BH3 on fluorinated alpha-Al2O3(0001) with 15.3 bridge-bonded F per nm², coverage 0.73 per nm², intact
functional: r²SCAN+rVV10
remark: not checked against measurements; counts from the monomer, though the vapour can be largely dimers
E_ad (negative values indicate attraction to the surface): -0.21 eV

N2O on the Si(100)-(2×1):F surface, one F on every dimer atom, coverage 0.85 per nm², intact
functional: ωB97M-V//r²SCAN+rVV10
remark: not checked against measurements; at best metastable, as a reacted form is lower in r2SCAN+rVV10
E_ad (negative values indicate attraction to the surface): -0.45 eV

MoCl5/Mo(110), clean surface, coverage 0.89 per nm², intact
functional: r²SCAN+rVV10
remark: this method missed its lab check; at best metastable, as a reacted form is lower in r2SCAN+rVV10
E_ad (negative values indicate attraction to the surface): -6.78 eV

Ru(dmpd)2 adsorbed on Ru(0001) precovered with 3.8 NH per nm², 1.59 nm² cell, dmpd: 2,4-dimethylpentadienyl
functional: rev-vdW-DF2
remark: this method missed its lab check on clean surfaces
adsorption energy, with more negative values meaning stronger binding: -0.42 eV
shift in adsorption energy vs. the clean surface (positive if weaker): 0.70 eV

F2 adsorbed on freestanding monolayer h-BN, coverage 0.74 per nm², intact
functional: HSE06-D3//r²SCAN+rVV10
remark: not checked against measurements; at best metastable, as a reacted form is lower in r2SCAN+rVV10
E_ad (negative values indicate attraction to the surface): 0.09 eV

Mo(CO)6 adsorbed on α-cristobalite SiO2(101) with 2.4 OSiMe3 and 2.4 OH per nm², coverage 0.61 per nm², intact
functional: r²SCAN+rVV10
remark: not checked against measurements; one of several forms of this termination
E_ad (negative values indicate attraction to the surface): -0.50 eV

O3 on rutile-phase SnO2(110) bearing 4.7 singly coordinated OH and 4.7 bridging OH per nm², coverage 0.78 per nm², intact
functional: RPBE-D3//r²SCAN+rVV10
remark: not checked against measurements; depends on the slab's thickness
E_ad (negative values indicate attraction to the surface): -0.18 eV

SO2 precursor or reactant on an unpassivated monoclinic HfO2(-111) surface, coverage 0.76 per nm², intact
functional: RPBE-D3//r²SCAN+rVV10
remark: not checked against measurements
E_ad (negative values indicate attraction to the surface): -1.53 eV

C2H6 on β-Si3N4(0001) (6.0 F/nm², 6.0 NH/nm²), coverage 0.67 per nm², intact
functional: r²SCAN+rVV10
remark: not checked against measurements
E_ad (negative values indicate attraction to the surface): -0.28 eV

InMe3 adsorbed on Si0.5Ge0.5(100)-(2×1), with one H on each dimer atom, coverage 0.82 per nm², intact
functional: RPA@PBEsol//r²SCAN+rVV10
remark: not checked against measurements; one random arrangement of the alloy; at best metastable, as a reacted form is lower in r2SCAN+rVV10
E_ad (negative values indicate attraction to the surface): -0.42 eV

TiCl4 on hydroxylated wz-ZnO(10-10) (3.0 terminal OH, 3.0 bridging OH, 3.0 H2O per nm²), coverage 0.75 per nm², intact
functional: rev-vdW-DF2//r²SCAN+rVV10
remark: not checked against measurements; partly dissociated, with a bond stretched by over 18%; a bond of the surface opens
E_ad (negative values indicate attraction to the surface): -1.55 eV

W(NtBu)2(NMe2)2 adsorbed on bare Ge(100), with buckled dimers (p(2×2)), coverage 0.39 per nm², intact
functional: r²SCAN+rVV10
remark: this method missed its lab check
E_ad (negative values indicate attraction to the surface): -2.31 eV

CH3NCCH2 adsorbed on Si-terminated CoSi2(111)
functional: r²SCAN+rVV10//rev-vdW-DF2
remark: the same calculation in rev-vdW-DF2 missed its lab check
adsorption energy, with more negative values meaning stronger binding: -2.75 eV
formation energy w.r.t. CH4(g) + NH3(g) + H2(g): 2.94 eV

SiMe3(OEt) adsorbed on hydroxylated monoclinic ZrO2(-111), with 4.5 bridging OH per nm², coverage 0.75 per nm², intact
functional: ωB97M-V//r²SCAN+rVV10
remark: not checked against measurements; a bond of the surface opens
E_ad (negative values indicate attraction to the surface): -1.19 eV

GaMe3 adsorbed on fluorinated bixbyite In2O3(111), with 10.1 F per nm², coverage 0.56 per nm², intact
functional: rev-vdW-DF2//r²SCAN+rVV10
remark: not checked against measurements; one of several forms of this termination; at best metastable, as a reacted form is lower in r2SCAN+rVV10; a bond of the surface opens
E_ad (negative values indicate attraction to the surface): -0.87 eV

I* on Ir(111)
functional: r²SCAN+rVV10//rev-vdW-DF2
remark: the same calculation in rev-vdW-DF2 missed its lab check
adsorption energy, with more negative values meaning stronger binding: -3.35 eV
formation energy relative to HI(g) and H2(g): -2.26 eV